DFT results

According to MEAM (force field), the (100) surface plane of Ni3Cu4 intermetallic (C2/m, no. 12) (5.4 Å film) has a surface energy per unit area of 1.66 J/m^2.
According to DFT-LDA, the (111) surface of RhIn2 (Fm-3m) (10.9 Å film) has a surface energy per unit area of 1.03 J/m^2.
At the r2SCAN+D3(BJ)+SOC level, the HfSc3C2S2(11-20) surface (P3m1, no. 156) (8.5 Å film) (remark: doubtful: it includes the strain energy of another functional's geometry) shows a surface energy per unit area of 2.28 J/m^2.
According to r2SCAN+SOC, the (101) surface plane of vanadium gallium carbide V6Ga2C (I4/mmm, no. 139) (8.8 Å film) (remark: doubtful: it includes the strain energy of another functional's geometry) has a surface energy per unit area of 2.38 J/m^2.
According to r2SCAN+SOC, the (100) surface plane of Au3CuIn intermetallic (Pmmn, no. 59) (8.3 Å film) has a surface energy per unit area of 0.92 J/m^2.
According to PET-OMAD-S (machine-learned potential), the IrPTe(010) surface (Pca2_1, no. 29) (12.1 Å film) has a surface energy per unit area of 0.83 J/m^2.
At the HSE06 hybrid DFT level, the (111) surface plane of IrRh3 intermetallic (Pm-3m, no. 221) (6.6 Å film) (remark: doubtful: it includes the strain energy of another functional's geometry) shows a surface energy per unit area of 2.34 J/m^2.
According to HSE06 hybrid DFT, the (010) surface plane of lanthanum copper selenide La6CuSe5 (C2/m, no. 12) (19.1 Å film) (remark: doubtful: it includes the strain energy of another functional's geometry) has a surface energy per unit area of 0.85 J/m^2.